Simulation summary

HSE06 gives a regular Si atom (as a self-trapping site) near the interface of amorphous SiO2 on amorphous InGaZnO4 (0.1 Å into the amorphous InGaZnO4 from interface 2, at a site bonded to 4 O) (remark: one site in one model) a net spin moment (charge state 0) of 0.00 μB. HSE06 gives V_N near the Al₀.₅Ga₀.₅N/GaN(0001) interface, with the Al₀.₅Ga₀.₅N pseudomorphic (0.9 Å into the GaN from interface 2, the N face, (000-1), of GaN against Al0.5Ga0.5N, at a site bonded to 1 Al + 3 Ga) (remark: one site in one model) a net spin moment (charge state 0) of 1 μB, a shortest distance across the vacancy, Ga-Ga (charge state 0) of 2.90 Å and a largest Hirshfeld spin of one atom, on Ga (charge state 0) of 0.20 μB. HSE06 gives a Si dangling bond (backed by two C and one O) with added H near the interface of SiO2 on 3C-SiC(001) (0.7 Å into the 3C-SiC from interface 1) (remark: one site in one model) a net spin moment (charge state 0) of 0.00 μB. HSE06 predicts that an O vacancy near an interface of the Al₂O₃/SiO₂/Si(001) stack (2.2 Å into the amorphous SiO2 from interface 3, the second interface of SiO2 with Al2O3, at a site bonded to 1 Al + 1 Si) (remark: one site in one model) has a net spin moment (charge state +2) of 0.00 μB and a shortest distance across the vacancy, Si-Al (charge state +2) of 4.14 Å. HSE06 predicts that a Si vacancy near the Al₂O₃/4H-SiC(0001) interface (0.8 Å into the 4H-SiC from interface 1, the Si face, (0001), of 4H-SiC against Al2O3, at a site bonded to 3 C + 1 O) (remark: one site in one model; a broken-symmetry spin state) has a net spin moment (charge state -1) of 1 μB, a shortest distance across the vacancy, O-C (charge state -1) of 3.17 Å and a largest Hirshfeld spin of one atom, on C (charge state -1) of 0.58 μB. HSE06 gives near-interfacial oxygen vacancy in the HfO₂/GaN(0001) system (3.7 Å into the amorphous HfO2 from interface 1, the Ga face, (0001), of GaN against HfO2, at a site bonded to 3 Hf) (remark: one site in one model) a net spin moment (charge state 0) of 0.00 μB and a shortest distance across the vacancy, Hf-Hf (charge state 0) of 3.45 Å. HSE06 gives a gallium vacancy near the interface of Si₃N₄ with the two polar faces of Al₀.₂₅Ga₀.₇₅N (3.9 Å into the Al0.25Ga0.75N from interface 2, the N face, (000-1), of Al0.25Ga0.75N against Si3N4, at a site bonded to 4 N) (remark: one site in one model; the defect moves or rebonds away from this site) a net spin moment (charge state +2) of 1 μB, a shortest distance across the vacancy, N-N (charge state +2) of 1.42 Å and a largest Hirshfeld spin of one atom, on N (charge state +2) of 0.59 μB. r2SCAN+rVV10 predicts that one Ar atom on free-standing monolayer 1H-MoS₂ with two S vacancies, one in each face and as close as they can be (in its physisorption well) has a net spin moment of 0.00 μB. HSE06 gives a Ga dangling bond (backed by three N) with Zn in place of the Ga near the interface of Al2O3 on Al0.25Ga0.75N(0001) (0.8 Å into the Al0.25Ga0.75N from interface 1, the Ga face, (0001), of Al0.25Ga0.75N against Al2O3) (remark: one site in one model) a net spin moment (charge state 0) of 0.00 μB, a length of the Zn atom's shortest bond, to N (charge state 0) of 1.960 Å and an intrinsic atomic orbital (IAO) charge of the Zn atom (charge state 0) of 1.45 e. HSE06 gives W on Ga's site with added H near the interface of amorphous Al2O3 on β-Ga2O3(-201) (2.3 Å into the β-Ga2O3 from interface 1) (remark: one site in one model; the passivant doesn't stay bonded at the defect; its depth differs with its charge) a net spin moment (charge state +1) of 3 μB and a largest Hirshfeld spin of one atom, on W (charge state +1) of 2.33 μB. HSE06 gives V_Si near the SiO₂/Si₀.₇₅Ge₀.₂₅(110) interface (Si₀.₇₅Ge₀.₂₅ pseudomorphic to Si) (2.6 Å into the Si0.75Ge0.25 from interface 2, at a site bonded to 2 Ge + 2 Si) (remark: one site in one model) a net spin moment (charge state -1) of 1 μB, a shortest distance across the vacancy, Si-Si (charge state -1) of 2.67 Å and a largest Hirshfeld spin of one atom, on Ge (charge state -1) of 0.37 μB. HSE06 gives V_O near the a-SiO₂/β-Ga₂O₃(-201) interface (5.8 Å into the amorphous SiO2 from interface 2, at a site bonded to 2 Si) (remark: one site in one model) a net spin moment (charge state +1) of 1 μB, a shortest distance across the vacancy, Si-Si (charge state +1) of 5.24 Å and a largest Hirshfeld spin of one atom, on Si (charge state +1) of 0.70 μB. HSE06 predicts that missing O atom with 2 F atoms added, near the boundary of amorphous Al₂O₃ on amorphous SiO₂ (1.7 Å into the amorphous SiO2 from interface 1) (remark: one site in one model) has a net spin moment (charge state +1) of 1 μB and a largest Hirshfeld spin of one atom, on O (charge state +1) of 0.69 μB. HSE06 gives interstitial H near the interface of SiO₂ on Si₀.₅Ge₀.₅(001) strained to Si (4.0 Å into the Si0.5Ge0.5 from interface 2, bonded to 2 Si at charge +1, bonded to 1 Si at charge -1) (remark: one site in one model) a net spin moment (charge state 0) of 1 μB, a length of the H atom's shortest bond, to Si (charge state 0) of 1.536 Å, an intrinsic atomic orbital (IAO) charge of the H atom (charge state 0) of -0.10 e and a largest Hirshfeld spin of one atom, on Ge (charge state 0) of 0.36 μB. HSE06 predicts that interstitial H near the interface of HfO₂/SiO₂ on Si(001) (2.8 Å into the amorphous SiO2 from interface 3, the second interface of SiO2 with HfO2, bonded to 1 O at charge +1, bonded to 1 Hf at charge -1) (remark: one site in one model) has a net spin moment (charge state -1) of 0.00 μB, a length of the H atom's shortest bond, to Hf (charge state -1) of 1.866 Å and an intrinsic atomic orbital (IAO) charge of the H atom (charge state -1) of -0.36 e. HSE06 gives P on In's site near the interface of Al2O3 on In-terminated InP(001) (0.4 Å into the InP from interface 1, the upper cation-terminated (001) face of InP against Al2O3, at a site bonded to 3 O + 2 P) (remark: one site in one model; a charge may be bound only by the small cell) a net spin moment (charge state 0) of 0.00 μB, a length of the P atom's shortest bond, to O (charge state 0) of 1.545 Å and an intrinsic atomic orbital (IAO) charge of the P atom (charge state 0) of 1.07 e.